First-principles data

According to HSE06-D3(BJ) on r2SCAN+rVV10 geometries, a ZrS₂ monolayer on a polar CuBiP₂S₆ monolayer (√3×√3 on 1×1 cells, relative rotation 30°, lattice mismatch taken up by the polar layer, on switching its dipole from away from ZrS₂ to toward it) (remark: not checked against measurements) has a change in electrostatic potential difference (top vacuum minus bottom vacuum) of 0.667 V.
According to optB86b-vdW, the ML SnSe₂/ML Al₂Se₃ vdW heterostructure (Al₂Se₃ in the polar α-In₂Se₃ phase) (commensurate 1×1 on 1×1 cell with the polar layer strained, on reversal of that layer's dipole to point toward SnSe₂ instead of away) (remark: not checked against measurements; rough, as the gap is nearly or fully closed) has a change in electrostatic potential difference (top vacuum minus bottom vacuum) of 3.127 V, a variation of the valence band offset (VBO), taken as the edge of SnSe₂ minus that of the polar layer of -1.439 eV, a conduction-band offset shift Δ[Ec(SnSe₂) − Ec(polar layer)] of -1.582 eV and a variation of the average electric potential at the SnSe₂ atomic positions, measured from the corresponding polar-layer average of 1.438 V.